First-principles data

surface reaction Mo(NH$_{3}$)I$_{2}$(ads) → Mo(NH$_{2}$)(HI)I(ads) on Mo/N-terminated β-Mo$_{2}$N(001); harmonic transition-state theory on rev-vdW-DF2 (remark: this method missed its lab check on barriers; the barrier may be far too high, as the path may not begin at the reactant's lowest pose; only an estimate, as no saddle converged); log10 k$_{fwd}$ (s⁻¹) at 200 °C: -9.8; log10 k$_{fwd}$ (s⁻¹) at 300 °C: -5.6; log10 k$_{fwd}$ (s⁻¹) at 400 °C: -2.7; log10 k$_{b}$(300 °C) in s⁻¹, backward reaction: 4.1
initially bare Mo(110), then modified (added F: 10.7 per nm²), recoil ejection of F from the surface, kick along the outward normal to the F atom, which has 2 F-Mo bonds to the surface and is outermost, 0.84 nm² cell at 0 K, one trajectory after a recoil of 5.576 eV; r²SCAN molecular dynamics; atomic-sphere-projected spin magnetic moment of the fluorine at 7.44 fs into the trajectory: 0.00 μB; atomic-sphere-projected spin magnetic moment of the fluorine at 16.38 fs into the trajectory: 0.00 μB; atomic-sphere-projected spin magnetic moment of the fluorine at 25.77 fs into the trajectory: 0.00 μB; atomic-sphere-projected spin magnetic moment of the fluorine at 40.13 fs into the trajectory: 0.45 μB; atomic-sphere-projected spin magnetic moment of the fluorine at 57.38 fs into the trajectory: 0.56 μB
beta-Si3N4 [P63/m], Re on Si's site, charge +1, spin 1, about Cs symmetry, nucleus: N with 2 Si at 1.76 Å and 1 Re at 1.94 Å, 1.94 Å from the atom with the most spin; DD-PBE0 on HSE06 geometries; ¹⁴N isotropic hyperfine coupling constant: -2.18 MHz; ¹⁴N dipolar HFCC A$_{dip}$ (A∥ = A$_{iso}$ + 2A_dip): 2.38 MHz; ¹⁴N quadrupole coupling constant e²qQ/h: -1.67 MHz; ∫(ρ↑ − ρ↓) dV over the atom's Voronoi cell: 0.135 electrons
(120) twin-boundary diffusion of the O vacancy in monoclinic HfO$_{2}$, charge +2; r2SCAN (remark: this method missed its lab check; no finite-size charge correction); migration barrier along [001]: 0.86 eV; activation energy for in-plane migration normal to [001]: 1.12 eV; lowest activation energy for migration along the boundary minus that in the bulk: 0.05 eV
reaction Zr(CH3O)(MeCp)2(CH3)* + H* → Zr(MeCp)2(CH3)* + CH3OH* on Si-terminated ZrSi2(021) (axes c < a < b); rev-vdW-DF2 (remark: this method missed its lab check; only an estimate, as no saddle converged); transition-state energy relative to the separately adsorbed reactants: 2.07 eV
m-HfO$_{2}$ (001) slab in vacuum (P21/c, 6 cation layers), 2×1 cell, bare, doped with 1 Nb for Hf and 1 N for O per 53 Å² cell, dopants in the outermost cation layer; r²SCAN+rVV10 (remark: not checked against measurements); mean bond-vector displacement upon doping in cation plane 1 from the face nearest the dopants: 0.47 Å; mean bond-vector displacement upon doping in cation plane 2 from the face nearest the dopants: 0.16 Å; mean bond-vector displacement upon doping in cation plane 3 from the face nearest the dopants: 0.07 Å; mean bond-vector displacement upon doping in cation plane 4 from the face nearest the dopants: 0.03 Å; mean bond-vector displacement upon doping in cation plane 5 from the face nearest the dopants: 0.01 Å; mean bond-vector displacement upon doping in cation plane 6 from the face nearest the dopants: 0.01 Å
H$_{2}$O$_{2}$(ads) → OOH(ads) + H(ads) on the Pt(111) surface; harmonic transition-state theory on optB88-vdW//rev-vdW-DF2 (remark: the same calculation in rev-vdW-DF2 missed its lab check on barriers); log10 k$_{fwd}$ (s⁻¹) at 200 °C: 7.2; log10 k$_{fwd}$ (s⁻¹) at 300 °C: 8.0; log10 k$_{fwd}$ (s⁻¹) at 400 °C: 8.6; log10 of the reverse rate coefficient in s⁻¹ per surface site at 300 °C, for unit coverages of the reacting species: 9.7; log10 of the reactive sticking coefficient at 300 °C: -3.2
self-standing CeO$_{2}$(100) film of 6 cationic layers derived from the bulk Fm-3m fluorite structure, with 1 HCl taken up on each face per 29 Å² cell; LDA on r²SCAN+rVV10 geometries (remark: not checked against measurements); E$_{surf}$ (mean of both faces, relative to the crystal and free HCl at 0 K): 0.58 J/m2; energy referenced to bulk c-fluorite (Fm-3m) and free HCl at 0 K: 176.4 meV per cation; E$_{ads}$ per HCl on the clean slab (negative if exothermic): -2.457 eV
a shorted capacitor of polar (Pca21) HfO2 (001) between N-ended NbN(111) electrodes, 8 cation planes thick, rock-salt NbN strained to fit the film, abrupt single-domain model, polarization counted from cubic fluorite; RPBE on r²SCAN+rVV10 geometries (remark: the same calculation in HSE06 missed its lab check; an electrode reconstructed); φ$_{Bp}$ at the interface where P points from the film into the electrode: 0.56 eV
F-43m ZnSe containing 6.9×10²⁰ cm⁻³ of N_Se defects (3.12% of Se sites), periodic array of neutral dopants, at the undoped r2SCAN lattice, no spin-orbit coupling; TASK on r²SCAN geometries (remark: not checked against measurements); M$_{rms}$·V$_{cell}$ for dopant scattering of holes (q = 0.55 Å⁻¹, states 0.19 eV from E$_{v}$): 32 eV Å³
sapphire (alumina), W$_{Al}$, net spin 1 μB at charge -2 and 0 μB at charge -3; DD-r²SCAN (remark: one charge is never the lowest (negative U); a lower state was found); mass-weighted atomic displacement between the relaxed -2 and -3 charge states: 4.70 amu^½ Å; maximum atomic displacement between charge states -2 and -3: 0.64 Å
wurtzite aluminum nitride [P6$_{3}$mc], N$_{i}$-Sc$_{Al}$ complex, charge -3, Cs symmetry, local vibrational mode: the 3rd highest of 3, mostly of atoms other than the defect's N; HSE06 at r²SCAN's lattice; ω$_{harm}$ (72-site cell, 1 k-point): 1042 cm⁻¹